Simulation summary

At the r²SCAN level, ScAg6Al6 (Immm) shows a lightness in the CIE L*a*b* color space of 83, a color coordinate a* of 2, a colour coordinate b* of 0.00 and a C* (CIELAB color) of 2. According to r²SCAN, SrNi2Cu (R3m) has a lightness in the CIE L*a*b* color space of 78, a color coordinate a* of -1, a colour coordinate b* of 0.00 and a C* (CIELAB color) of 1. At the r²SCAN level, SrAgZn2 (Pmn21) shows a lightness in the CIE L*a*b* color space of 88, a color coordinate a* of -1, a colour coordinate b* of 6 and a C* (CIELAB color) of 6. According to r²SCAN, Ti6AuSb2 (P-62m) has a lightness in the CIE L*a*b* color space of 77, a color coordinate a* of 4, a colour coordinate b* of 0.00 and a C* (CIELAB color) of 4. According to r²SCAN, Mg2Cu4Ga3 (Cmce) has a lightness in the CIE L*a*b* color space of 85, a color coordinate a* of 5, a colour coordinate b* of 1 and a C* (CIELAB color) of 5. At the r²SCAN level, Ti2VRh (P4/mmm) shows a lightness in the CIE L*a*b* color space of 78, a color coordinate a* of 2, a colour coordinate b* of 7 and a C* (CIELAB color) of 7. At the r²SCAN+rVV10 level, KRh2Se4 (P2/m) shows a lightness in the CIE L*a*b* color space of 67, a color coordinate a* of -2, a colour coordinate b* of -3 and a C* (CIELAB color) of 4. At the r²SCAN level, NiPS (P21/c) shows a lightness in the CIE L*a*b* color space of 74, a color coordinate a* of 1, a colour coordinate b* of 2 and a C* (CIELAB color) of 3. According to r²SCAN, PdGa4 (P-421c) has a lightness in the CIE L*a*b* color space of 88, a color coordinate a* of 1, a colour coordinate b* of 1 and a C* (CIELAB color) of 2. At the r²SCAN+rVV10 level, ZnSb (P-1) shows a lightness in the CIE L*a*b* color space of 74, a color coordinate a* of 0.00, a colour coordinate b* of -3 and a C* (CIELAB color) of 3. At the r²SCAN level, cubic perovskite CaPdH3 shows a lightness in the CIE L*a*b* color space of 62, a color coordinate a* of 25, a colour coordinate b* of 13 and a C* (CIELAB color) of 28. According to r²SCAN, Ca3Ga2Sn4 (C2/m) has a lightness in the CIE L*a*b* color space of 77, a color coordinate a* of -1, a colour coordinate b* of -2 and a C* (CIELAB color) of 3. According to r²SCAN, Ca3Mg2Ag (Cmmm) has a lightness in the CIE L*a*b* color space of 80, a color coordinate a* of 6, a colour coordinate b* of 0.00 and a C* (CIELAB color) of 6. According to r²SCAN, TiMoZn6 (P4/mmm) has a lightness in the CIE L*a*b* color space of 72, a color coordinate a* of -2, a colour coordinate b* of -2 and a C* (CIELAB color) of 3. At the r²SCAN level, CuZn7 (P-6m2) shows a lightness in the CIE L*a*b* color space of 88, a color coordinate a* of 0.00, a colour coordinate b* of -4 and a C* (CIELAB color) of 4. According to r²SCAN, Y2Cu3Au (Imm2) has a lightness in the CIE L*a*b* color space of 83, a color coordinate a* of 2, a colour coordinate b* of 16 and a C* (CIELAB color) of 17. According to r²SCAN, YCr2Si2C (P4/mmm) has a lightness in the CIE L*a*b* color space of 74, a color coordinate a* of -3, a colour coordinate b* of 0.00 and a C* (CIELAB color) of 3. At the r²SCAN level, Sc2TiIr3 (P4/mmm) shows a lightness in the CIE L*a*b* color space of 76, a color coordinate a* of 6, a colour coordinate b* of 4 and a C* (CIELAB color) of 7. At the r²SCAN level, TmMnGe (P-62m) shows a lightness in the CIE L*a*b* color space of 75, a color coordinate a* of -2, a colour coordinate b* of 4 and a C* (CIELAB color) of 5. According to r²SCAN, CaPdAuGa2 (P4/nmm) has a lightness in the CIE L*a*b* color space of 87, a color coordinate a* of -2, a colour coordinate b* of 10 and a C* (CIELAB color) of 10. According to r²SCAN, La2Rh3Ir2B4 (Fmmm) has a lightness in the CIE L*a*b* color space of 75, a color coordinate a* of 0.00, a colour coordinate b* of 4 and a C* (CIELAB color) of 4. According to r²SCAN, Cu4AgAu5 (P4/mmm) has a lightness in the CIE L*a*b* color space of 84, a color coordinate a* of 3, a colour coordinate b* of 12 and a C* (CIELAB color) of 12. According to r²SCAN, La8Ga2Sb (C2/m) has a lightness in the CIE L*a*b* color space of 83, a color coordinate a* of -1, a colour coordinate b* of 3 and a C* (CIELAB color) of 3. At the r²SCAN level, LaCuGa2 (Cmmm) shows a lightness in the CIE L*a*b* color space of 76, a color coordinate a* of -2, a colour coordinate b* of 2 and a C* (CIELAB color) of 2. According to r²SCAN+rVV10, ZrBi (P4/nmm) has a lightness in the CIE L*a*b* color space of 78, a color coordinate a* of -2, a colour coordinate b* of 2 and a C* (CIELAB color) of 3. According to r²SCAN, TbCu2In (Fm-3m) has a lightness in the CIE L*a*b* color space of 76, a color coordinate a* of -7, a colour coordinate b* of 6 and a C* (CIELAB color) of 9. At the r²SCAN level, YSc2Ni4Ge4 (Immm) shows a lightness in the CIE L*a*b* color space of 75, a color coordinate a* of 1, a colour coordinate b* of -1 and a C* (CIELAB color) of 1. At the r²SCAN+rVV10 level, NdSb (P4/mmm) shows a lightness in the CIE L*a*b* color space of 75, a color coordinate a* of 0.00, a colour coordinate b* of -2 and a C* (CIELAB color) of 2. At the r²SCAN level, Zr2MnIr (P4/mmm) shows a lightness in the CIE L*a*b* color space of 78, a color coordinate a* of 2, a colour coordinate b* of 8 and a C* (CIELAB color) of 8. According to r²SCAN, CaAg4P2 (R-3m) has a lightness in the CIE L*a*b* color space of 75, a color coordinate a* of -2, a colour coordinate b* of 5 and a C* (CIELAB color) of 5. At the r²SCAN level, Ti3NSe (Cmcm) shows a lightness in the CIE L*a*b* color space of 79, a color coordinate a* of 1, a colour coordinate b* of 3 and a C* (CIELAB color) of 3. At the r²SCAN level, ZrCu2Ga2 (I4/mmm) shows a lightness in the CIE L*a*b* color space of 74, a color coordinate a* of 1, a colour coordinate b* of 8 and a C* (CIELAB color) of 8.